DFT results

GW (G0W0 from r²SCAN) predicts that triclinic Ba2Te2SeS in P1, triclinic (under biaxial strain of -1.2% in the (001) plane) has a theoretical VBM–CBM gap of 1.75 eV.
vdW-DF-cx gives tetragonal RuPtAl2 in P4/mmm, tetragonal an average volume per atom of 13.6 Å³ per atom.